First-principles data

Compound; Space group; Case; Method; Remark; Total energy with respect to the P63/mmc structure [meV atom⁻¹]
BN (boron nitride); Fm-3m; -; r2SCAN+rVV10; doubtful: it includes the strain energy of another functional's geometry; 1876
rhombohedral graphite (carbon); -; R-3m (form 2) before relaxation; optB88-vdW; -; -1.65